[r²SCAN] CuNbSe3 [R-3]: lattice constant a = 6.383 Å, lattice constant c = 17.67 Å, density = 6.287 g/cm³, mean distance to the nearest neighbour = 2.511 Å, mean distance from Cu to its 6 nearest neighbours = 2.586 Å
[HSE] KMg3ZnBi3 [R3m] (remark: doubtful: it includes the strain energy of another functional's geometry): energy of formation = -0.33 eV/atom